RPBE//rev-vdW-DF2 run on the reaction Mo(N(CH3)2)4* → Mo(N(CH3)2)3* + N(CH3)2* on Mo(110) precovered with 11.4 O per nm², 1.75 nm² cell (remark: the layer has a lower arrangement that the search missed; the saddle has no imaginary mode on a rigid slab; the layer rearranges into a higher form than its reference, and a lower one may exist; getting through the layer probably has a higher barrier) finished: apparent activation energy relative to the gas-phase reactant = 1.77 eV
RPBE//rev-vdW-DF2 run on reaction Ru(C6H6)(chd)* → Ru(cyclo[CH2CHCHCHCHCH])(C6H6)* + H* on Ru(0001) precovered with 7.5 NH per nm², 1.59 nm² cell, chd: 1,3-cyclohexadiene (remark: any barrier to entering the layer is left out) finished: apparent activation energy relative to the gas-phase reactant = 1.80 eV
optB88-vdW//rev-vdW-DF2 run on reaction Rh(acac)(CO)2* → Rh(CO)2* + acac* on Rh(111) precovered with 23.5 B per nm², 1.57 nm² cell, acac: acetylacetonate (remark: the same calculation in rev-vdW-DF2 missed its lab check on clean surfaces' barriers; the layer has a lower arrangement that the search missed; the saddle has no imaginary mode on a rigid slab; the surface itself rearranges; the search may have missed a lower arrangement of the layer) finished: apparent activation energy relative to the gas-phase reactant = -1.73 eV
r2SCAN+rVV10//rev-vdW-DF2 run on SiH3Cl* → SiH3* + Cl* on O-precovered, Si-terminated tetragonal MoSi2(112) (12.1 O/nm²), 1.24 nm² surface supercell (remark: the same calculation in rev-vdW-DF2 missed its lab check on clean surfaces' barriers; the layer has a lower arrangement that the search missed; the surface itself rearranges; may include a further rebuilding of the surface) finished: apparent activation energy relative to the gas-phase reactant = 0.76 eV
r2SCAN+rVV10//rev-vdW-DF2 run on the reaction SiH3OC(CH3)(CHC(CH3)(O))* → SiH2OC(CH3)(CHC(CH3)(O))* + H* on Ir(211) (remark: the same calculation in rev-vdW-DF2 missed its lab check; it probably has a faster way to split; the saddle is mainly another motion than the bond's breaking) finished: apparent activation energy relative to the gas-phase reactant = -3.13 eV
optB88-vdW//rev-vdW-DF2 run on reaction HI* → H* + I* on Al-terminated θ-CuAl2(001) precovered with 13.7 O per nm², 1.46 nm² surface supercell (remark: the same calculation in rev-vdW-DF2 missed its lab check on clean surfaces' barriers; the layer has a lower arrangement that the search missed; the barrier may be far too high, as the path may not begin at the reactant's lowest pose; the saddle has no imaginary mode on a rigid slab; the surface itself rearranges; counts from the reactant's rearranged layer; the top may be too high, as its layer is in a higher form than the reactant's; may include a further rebuilding of the surface; the saddle is mainly another motion than the bond's breaking) finished: apparent activation energy relative to the gas-phase reactant = 1.22 eV
RPBE//rev-vdW-DF2 run on I transfer from adsorbed SiCl2I2 to the Si/Ti-terminated C54-TiSi2(131) surface (unit cell with a < b < c) to give SiCl2I* and I* (remark: it probably has a faster way to split) finished: apparent activation energy relative to the gas-phase reactant = -1.00 eV